First-principles data

Within DFT (PBEsol), Li3Cl2At (Imm2) (-1.2% biaxial strain in the (001) plane) is found to have a static k value of 6.
ClHKNaO (No. 6) was studied in r2SCAN meta-GGA, where its static k value equals 6.
Within r²SCAN+D3(BJ), Se3Sr4Te (No. 166) is found to have a static k value of 10.
Within DFT (PBEsol), Tl2SnPbBr6 (R3) is found to have a static k value of 26.
Ag2K2S4Zr (No. 21) was studied in DFT (PBEsol), where its static k value equals 13.
Cs3RbSe2 (P-4m2) was studied in r²SCAN+D3(BJ), where its static k value equals 6.
Within DFT (PBEsol), Ba2LaO6Ta (No. 12) (-3% biaxial strain in the (001) plane) is found to have a static k value of 32. Measurements on unstrained Ba(La0.5Ta0.5)O3 (alloy) find a static permittivity of 27.1 (ceramic, at 8.7 GHz).
AsRh2SbSe2 (No. 4) was studied in DFT (PBEsol) (remark: doubtful), where its static k value equals 28.
Within r2SCAN meta-GGA, digallium trisulfide (No. 148) (remark: doubtful) is found to have a static k value of 28. When Ga2S3 (γ, F-43m) is measured, the static permittivity is 7.5 (298 K, infrared reflectivity).
Within DFT (PBEsol), C2CuNa (No. 123) (remark: doubtful) is found to have a static k value of 7.
Within r2SCAN meta-GGA, CsIn2O2Rb (No. 8) is found to have a static k value of 10.
Within r2SCAN meta-GGA, Cl6Cs2IrNa (No. 225) is found to have a static k value of 6.
CdHOBr (P63mc) was studied in r2SCAN meta-GGA, where its static k value equals 9.
Within DFT (PBEsol), CsInRuH6 (P312) is found to have a static k value of 13.
Within DFT-LDA, BaO4Sr (No. 65) (-1% biaxial strain in the (100) plane) is found to have a static k value of 21.
Within DFT (PBEsol), BaBrNSr (No. 166) is found to have a static k value of 22.